Calculated properties

crystal & case & theory & remark & result \\
\hline
amorphous In-Ga-O with In:Ga = 1:2 & O atom (bonded to 1 In and 2 Ga; 3.09 Å from the defect) at an O vacancy (charge 0; the missing O was bonded to 1 In and 2 Ga; nearest metals Ga at 1.7 Å, In at 1.8 Å, Ga at 2.4 Å, Ga at 3.4 Å and Ga at 3.4 Å) & r²SCAN & not checked against measurements; a learned potential made the glass; it may ionize in a larger cell; with the core hole its sign may differ & O 1s binding energy shift without final-state effects, relative to the O average in the defect-free film -0.57 eV; ΔEB(O 1s, initial state) with respect to the same site in the defect-free cell 0.18 eV \\
amorphous In-Ga-Zn-O (In:Ga:Zn = 1:2:1) & O atom (bonded to 2 In, 1 Ga and 1 Zn; 2.91 Å from the defect) at an O vacancy holding one H (charge -1; as H on metal; the missing O was bonded to 1 In and 2 Zn; nearest metals Zn at 1.7 Å, Zn at 1.9 Å, In at 2.3 Å, Ga at 3.3 Å and Ga at 3.7 Å) & r²SCAN & not checked against measurements; a learned potential made the glass; metals trap two of the electrons, and in HSE06 such forms are almost never as stable as charge +1; without the cell's charged background, about 0.2 eV higher per unit of positive charge; with the core hole its sign may differ & O 1s binding energy shift without final-state effects, relative to the O average in the defect-free film 0.22 eV; ΔEB(O 1s, initial state) with respect to the same site in the defect-free cell 0.20 eV \\
amorphous Ga-Zn-O with Ga:Zn = 2:1 & O atom (bonded to 2 Ga and 1 Zn; to 2 Ga without the defect; 3.05 Å from the defect) at interstitial H (charge +1; as a hydroxyl; nearest metals Ga at 2.4 Å, Ga at 2.6 Å, Zn at 2.6 Å, Ga at 2.6 Å and Zn at 3.2 Å) & r²SCAN & not checked against measurements; a learned potential made the glass; without the cell's charged background, about 0.2 eV higher per unit of positive charge; with the core hole its sign may differ & O 1s binding energy shift without final-state effects, relative to the O average in the defect-free film 0.18 eV; ΔEB(O 1s, initial state) with respect to the same site in the defect-free cell 0.49 eV \\
amorphous Ga-Zn oxide (Ga:Zn = 1:5) & O atom (bonded to 4 Zn; 3.19 Å from the defect) at interstitial H (charge -1; as H on metal; nearest metals Zn at 1.5 Å, Zn at 2.0 Å, Zn at 2.7 Å, Zn at 2.8 Å and Zn at 3.0 Å) & r²SCAN & not checked against measurements; a learned potential made the glass; usually not the lowest form at this charge; without the cell's charged background, about 0.2 eV higher per unit of positive charge; with the core hole its sign may differ & O 1s binding energy shift without final-state effects, relative to the O average in the defect-free film -0.49 eV; ΔEB(O 1s, initial state) with respect to the same site in the defect-free cell -0.30 eV \\
amorphous In-Ga-Zn-O (In:Ga:Zn = 2:1:3) & O atom (bonded to 2 In and 1 Ga; to 3 In and 1 Ga without the defect; 3.93 Å from the defect) at interstitial H (charge -1; as a hydroxyl; nearest metals Zn at 2.5 Å, In at 2.7 Å, Zn at 2.7 Å, Zn at 2.8 Å and In at 3.1 Å) & r²SCAN & not checked against measurements; a learned potential made the glass; metals trap two of the electrons, and in HSE06 such forms are almost never as stable as charge +1; includes a lasting rearrangement of the glass; without the cell's charged background, about 0.2 eV higher per unit of positive charge; with the core hole its sign may differ & O 1s binding energy shift without final-state effects, relative to the O average in the defect-free film -0.09 eV; ΔEB(O 1s, initial state) with respect to the same site in the defect-free cell -0.39 eV \\
amorphous In-Ga-Zn-O (In:Ga:Zn = 1:1:2) & O atom (bonded to 3 In and 1 Zn; 2.63 Å from the defect) at an O vacancy holding two H (charge 0; as two H on metals; the missing O was bonded to 1 In, 1 Ga and 2 Zn; nearest metals In at 2.1 Å, Zn at 2.1 Å, Zn at 2.1 Å, Ga at 2.5 Å and Zn at 3.4 Å) & r²SCAN & not checked against measurements; a learned potential made the glass; with the core hole its sign may differ & O 1s binding energy shift without final-state effects, relative to the O average in the defect-free film 0.10 eV; ΔEB(O 1s, initial state) with respect to the same site in the defect-free cell -0.24 eV \\
amorphous In-Ga-O with In:Ga = 3:1 & O atom (bonded to 3 In and 1 Ga; 3.44 Å from the defect) at an O vacancy (charge +2; the missing O was bonded to 3 In and 1 Ga; nearest metals In at 1.9 Å, In at 2.2 Å, Ga at 2.4 Å, In at 2.6 Å and In at 3.3 Å) & r²SCAN & not checked against measurements; a learned potential made the glass; without the cell's charged background, about 0.2 eV higher per unit of positive charge; with the core hole its sign may differ & O 1s binding energy shift without final-state effects, relative to the O average in the defect-free film 0.77 eV; ΔEB(O 1s, initial state) with respect to the same site in the defect-free cell -0.07 eV \\
amorphous In-Ga-Zn-O (In:Ga:Zn = 3:1:1) & O atom (bonded to 4 In; 2.64 Å from the defect) at an O vacancy holding one H (charge +1; as H on metal; the missing O was bonded to 3 In and 1 Zn; nearest metals In at 2.1 Å, In at 2.2 Å, Zn at 2.6 Å, In at 2.7 Å and Zn at 2.9 Å) & r²SCAN & not checked against measurements; a learned potential made the glass; without the cell's charged background, about 0.2 eV higher per unit of positive charge; with the core hole its sign may differ & O 1s binding energy shift without final-state effects, relative to the O average in the defect-free film 0.52 eV; ΔEB(O 1s, initial state) with respect to the same site in the defect-free cell 0.23 eV \\
amorphous In-Ga-O with In:Ga = 1:5 & O atom (neighbours Ga at 1.84 Å (which has 4 O), Ga at 1.92 Å (5 O), Ga at 2.01 Å (6 O); 2.8 Å from the defect) at an O vacancy holding one H (charge -1; as H on metal; the missing O was bonded to 3 Ga; nearest metals Ga at 1.9 Å, Ga at 2.1 Å, Ga at 2.2 Å, Ga at 3.2 Å and Ga at 3.3 Å) & r²SCAN & not checked against measurements; a learned potential made the glass; metals trap two of the electrons, and in HSE06 such forms are almost never as stable as charge +1; without the cell's charged background, about 0.2 eV higher per unit of positive charge; with the core hole its sign may differ & O 1s binding energy shift without final-state effects, relative to the O average in the defect-free film -0.39 eV; ΔEB(O 1s, initial state) with respect to the same site in the defect-free cell -0.66 eV \\
glassy InGaZnO4 & O atom (bonded to 1 In and 2 Ga; 3.61 Å from the defect) at an O vacancy (charge +2; the missing O was bonded to 1 In and 2 Zn; nearest metals Zn at 2.0 Å, In at 2.2 Å, Zn at 2.4 Å, Ga at 2.7 Å and Ga at 2.7 Å) & r²SCAN & not checked against measurements; a learned potential made the glass; without the cell's charged background, about 0.2 eV higher per unit of positive charge; with the core hole its sign may differ & O 1s binding energy shift without final-state effects, relative to the O average in the defect-free film 0.13 eV; ΔEB(O 1s, initial state) with respect to the same site in the defect-free cell -0.04 eV \\
amorphous Ga-Zn-O with Ga:Zn = 1:1 & O atom (bonded to 4 Zn; 3.75 Å from the defect) at an O vacancy (charge +2; the missing O was bonded to 1 Ga and 3 Zn; nearest metals Ga at 2.1 Å, Zn at 2.2 Å, Zn at 2.3 Å, Zn at 2.4 Å and Zn at 3.7 Å) & r²SCAN & not checked against measurements; a learned potential made the glass; without the cell's charged background, about 0.2 eV higher per unit of positive charge; with the core hole its sign may differ & O 1s binding energy shift without final-state effects, relative to the O average in the defect-free film 0.81 eV; ΔEB(O 1s, initial state) with respect to the same site in the defect-free cell 0.37 eV \\
amorphous In-Zn oxide (In:Zn = 2:1) & O atom (bonded to 3 In; 1.95 Å from the defect) at interstitial H (charge +1; as a hydroxyl; nearest metals In at 2.7 Å, In at 2.8 Å, Zn at 2.8 Å, In at 2.9 Å and In at 3.1 Å) & r²SCAN & not checked against measurements; a learned potential made the glass; without the cell's charged background, about 0.2 eV higher per unit of positive charge; with the core hole its sign may differ & O 1s binding energy shift without final-state effects, relative to the O average in the defect-free film 0.04 eV; ΔEB(O 1s, initial state) with respect to the same site in the defect-free cell 0.18 eV \\
amorphous In-Ga-Zn-O (In:Ga:Zn = 5:1:3) & O atom (bonded to 1 Ga and 3 Zn; 2.92 Å from the defect) at interstitial H (charge -1; as H on metal; nearest metals Zn at 1.7 Å, Zn at 1.9 Å, In at 2.3 Å, Ga at 2.4 Å and Zn at 3.1 Å) & r²SCAN & not checked against measurements; a learned potential made the glass; usually not the lowest form at this charge; without the cell's charged background, about 0.2 eV higher per unit of positive charge; with the core hole its sign may differ & O 1s binding energy shift without final-state effects, relative to the O average in the defect-free film -0.01 eV; ΔEB(O 1s, initial state) with respect to the same site in the defect-free cell -0.02 eV \\
amorphous In-Ga-Zn oxide (In:Ga:Zn = 1:1:4) & O atom (bonded to 1 In, 1 Ga and 1 Zn; 2.86 Å from the defect) at an O vacancy holding one H (charge -1; as H on metal; the missing O was bonded to 1 In and 3 Zn; nearest metals Zn at 1.7 Å, Zn at 1.9 Å, Zn at 2.0 Å, In at 2.4 Å and Zn at 3.6 Å) & r²SCAN & not checked against measurements; a learned potential made the glass; it may ionize in a larger cell; metals trap two of the electrons, and in HSE06 such forms are almost never as stable as charge +1; includes a lasting rearrangement of the glass; without the cell's charged background, about 0.2 eV higher per unit of positive charge; with the core hole its sign may differ & O 1s binding energy shift without final-state effects, relative to the O average in the defect-free film -0.35 eV; ΔEB(O 1s, initial state) with respect to the same site in the defect-free cell 0.11 eV \\
amorphous In-Ga-O with In:Ga = 2:1 & O atom (neighbours In at 2.05 Å (which has 5 O), In at 2.13 Å (6 O), In at 2.17 Å (6 O)), quenched sample no. 6, free of defects & r²SCAN & not checked against measurements; a learned potential made the glass & O 1s binding energy shift without final-state effects, relative to the O average in the defect-free film -0.14 eV \\
amorphous In-Ga-Zn-O (In:Ga:Zn = 1:4:1) & O atom (bonded to 3 Ga; 2.78 Å from the defect) at an O vacancy (charge 0; the missing O was bonded to 2 Ga and 1 Zn; nearest metals Zn at 1.3 Å, Ga at 1.5 Å, Ga at 2.9 Å, Ga at 3.2 Å and Ga at 3.3 Å) & r²SCAN & not checked against measurements; a learned potential made the glass; with the core hole its sign may differ & O 1s binding energy shift without final-state effects, relative to the O average in the defect-free film 0.32 eV; ΔEB(O 1s, initial state) with respect to the same site in the defect-free cell -0.26 eV \\
amorphous Ga-Zn-O with Ga:Zn = 5:1 & O atom (bonded to 2 Ga and 1 Zn; to 2 Ga and 2 Zn without the defect; 1.88 Å from the defect) at an O vacancy holding two H (charge +2; as one H on metal and a hydroxyl; the missing O was bonded to 3 Ga; nearest metals Ga at 1.8 Å, Ga at 2.0 Å, Ga at 2.2 Å, Ga at 3.1 Å and Zn at 3.6 Å) & r²SCAN & not checked against measurements; a learned potential made the glass; without the cell's charged background, about 0.2 eV higher per unit of positive charge; with the core hole its sign may differ & O 1s binding energy shift without final-state effects, relative to the O average in the defect-free film 0.66 eV; ΔEB(O 1s, initial state) with respect to the same site in the defect-free cell 0.46 eV \\
amorphous In-Ga-O with In:Ga = 1:1 & O atom (bonded to 3 In and 1 Ga; to 2 In and 1 Ga without the defect; 3.29 Å from the defect) at interstitial H (charge +1; as a hydroxyl; nearest metals Ga at 2.3 Å, Ga at 2.5 Å, In at 2.7 Å, In at 2.8 Å and Ga at 3.3 Å) & r²SCAN & not checked against measurements; a learned potential made the glass; includes a lasting rearrangement of the glass; without the cell's charged background, about 0.2 eV higher per unit of positive charge; with the core hole its sign may differ & O 1s binding energy shift without final-state effects, relative to the O average in the defect-free film 0.39 eV; ΔEB(O 1s, initial state) with respect to the same site in the defect-free cell 0.18 eV \\
amorphous In-Ga-Zn-O (In:Ga:Zn = 2:3:1) & O atom (bonded to 2 In, 1 Ga and 1 Zn; 2.90 Å from the defect) at an O vacancy holding one H (charge +1; as H on metal; the missing O was bonded to 2 In and 2 Ga; nearest metals In at 2.1 Å, Ga at 2.2 Å, Ga at 2.4 Å, In at 2.5 Å and Zn at 2.9 Å) & r²SCAN & not checked against measurements; a learned potential made the glass; without the cell's charged background, about 0.2 eV higher per unit of positive charge; with the core hole its sign may differ & O 1s binding energy shift without final-state effects, relative to the O average in the defect-free film -0.26 eV; ΔEB(O 1s, initial state) with respect to the same site in the defect-free cell -0.10 eV \\
amorphous In-Ga-Zn-O (In:Ga:Zn = 1:3:6) & O atom (bonded to 1 In, 1 Ga and 2 Zn; 3.93 Å from the defect) at interstitial H (charge -1; as a hydroxyl; nearest metals Zn at 2.5 Å, Zn at 2.6 Å, In at 2.7 Å, In at 2.8 Å and In at 3.1 Å) & r²SCAN & not checked against measurements; a learned potential made the glass; metals trap two of the electrons, and in HSE06 such forms are almost never as stable as charge +1; without the cell's charged background, about 0.2 eV higher per unit of positive charge; with the core hole its sign may differ & O 1s binding energy shift without final-state effects, relative to the O average in the defect-free film 0.39 eV; ΔEB(O 1s, initial state) with respect to the same site in the defect-free cell 0.23 eV \\
amorphous In-Ga-Zn oxide (In:Ga:Zn = 5:1:6) & O atom (bonded to 1 In and 4 Zn; to 2 In and 2 Zn without the defect; 3.71 Å from the defect) at interstitial H (charge -1; as a hydroxyl; nearest metals Zn at 2.2 Å, Zn at 2.4 Å, In at 2.5 Å, Zn at 2.7 Å and In at 2.7 Å) & r²SCAN & not checked against measurements; a learned potential made the glass; it may ionize in a larger cell; metals trap two of the electrons, and in HSE06 such forms are almost never as stable as charge +1; without the cell's charged background, about 0.2 eV higher per unit of positive charge; with the core hole its sign may differ & O 1s binding energy shift without final-state effects, relative to the O average in the defect-free film -0.01 eV; ΔEB(O 1s, initial state) with respect to the same site in the defect-free cell -0.28 eV \\
amorphous In-Ga-Zn-O (In:Ga:Zn = 3:2:1) & O atom (bonded to 4 In; 3.61 Å from the defect) at interstitial H (charge -1; as H on metal; nearest metals In at 1.9 Å, In at 1.9 Å, Zn at 2.3 Å, In at 2.7 Å and Ga at 3.3 Å) & r²SCAN & not checked against measurements; a learned potential made the glass; usually not the lowest form at this charge; without the cell's charged background, about 0.2 eV higher per unit of positive charge; with the core hole its sign may differ & O 1s binding energy shift without final-state effects, relative to the O average in the defect-free film 0.09 eV; ΔEB(O 1s, initial state) with respect to the same site in the defect-free cell 0.08 eV \\
amorphous In-Zn-O with In:Zn = 5:1 & O atom (bonded to 3 In and 1 Zn; 3.45 Å from the defect) at an O vacancy (charge 0; the missing O was bonded to 2 In and 1 Zn; nearest metals Zn at 1.7 Å, In at 2.1 Å, In at 2.5 Å, Zn at 2.7 Å and In at 3.0 Å) & r²SCAN & not checked against measurements; a learned potential made the glass; it may ionize in a larger cell; with the core hole its sign may differ & O 1s binding energy shift without final-state effects, relative to the O average in the defect-free film 0.20 eV; ΔEB(O 1s, initial state) with respect to the same site in the defect-free cell 0.38 eV \\
amorphous In-Zn-O with In:Zn = 1:3 & O atom (bonded to 1 In and 2 Zn; 2.94 Å from the defect) at an O vacancy with one H 3.9 Å away (charge -1; as H on metal; the missing O was bonded to 1 In and 3 Zn; the metals nearest to the vacant site are Zn at 1.5 Å, Zn at 1.7 Å, Zn at 1.8 Å, Zn at 2.6 Å and Zn at 2.9 Å) & r²SCAN & not checked against measurements; a learned potential made the glass; metals trap two of the electrons, and in HSE06 such forms are almost never as stable as charge +1; without the cell's charged background, about 0.2 eV higher per unit of positive charge; with the core hole its sign may differ & O 1s binding energy shift without final-state effects, relative to the O average in the defect-free film -0.49 eV; ΔEB(O 1s, initial state) with respect to the same site in the defect-free cell 0.04 eV \\
glassy Ga2O3 & O atom (bonded to 3 Ga; 3.30 Å from the defect) (the lower in shift of 2 such) at interstitial H (charge -1; as H on metal; nearest metals Ga at 1.6 Å, Ga at 2.8 Å, Ga at 2.9 Å, Ga at 3.0 Å and Ga at 3.2 Å) & r²SCAN & not checked against measurements; a learned potential made the glass; usually not the lowest form at this charge; without the cell's charged background, about 0.2 eV higher per unit of positive charge; with the core hole its sign may differ & O 1s binding energy shift without final-state effects, relative to the O average in the defect-free film 0.18 eV; ΔEB(O 1s, initial state) with respect to the same site in the defect-free cell -0.11 eV \\
amorphous In-Zn-O with In:Zn = 1:1 & O atom (neighbours Zn at 2.05 Å (which has 4 O), In at 2.11 Å (4 O), Zn at 2.14 Å (5 O), Zn at 2.14 Å (5 O); 2.36 Å from the defect) at an O vacancy with one H 4.6 Å away (charge -1; as H on metal; the missing O was bonded to 3 In and 1 Zn; the metals nearest to the vacant site are In at 1.7 Å, In at 2.3 Å, In at 2.5 Å, In at 2.5 Å and Zn at 3.5 Å) & r²SCAN & not checked against measurements; a learned potential made the glass; it may ionize in a larger cell; metals trap two of the electrons, and in HSE06 such forms are almost never as stable as charge +1; without the cell's charged background, about 0.2 eV higher per unit of positive charge; with the core hole its sign may differ & O 1s binding energy shift without final-state effects, relative to the O average in the defect-free film -1.04 eV; ΔEB(O 1s, initial state) with respect to the same site in the defect-free cell -0.98 eV \\
amorphous In-Ga-Zn oxide (In:Ga:Zn = 10:1:1) & O atom (bonded to 4 In; 2.58 Å from the defect) at interstitial H (charge +1; as a hydroxyl; nearest metals In at 2.5 Å, In at 2.6 Å, In at 2.6 Å, In at 2.8 Å and In at 3.1 Å) & r²SCAN & not checked against measurements; a learned potential made the glass; includes a lasting rearrangement of the glass; without the cell's charged background, about 0.2 eV higher per unit of positive charge; with the core hole its sign may differ & O 1s binding energy shift without final-state effects, relative to the O average in the defect-free film 0.57 eV; ΔEB(O 1s, initial state) with respect to the same site in the defect-free cell -0.05 eV \\